Li2Mg2Ga (space group Cmcm) by r²SCAN -> work of adhesion at the interface with Mg(0001) calculated with the r2SCAN functional 0.98 J/m2, γ_int with Mg(0001) (r2SCAN) 0.23 J/m2, r2SCAN wetting ratio with Mg(0001) 0.80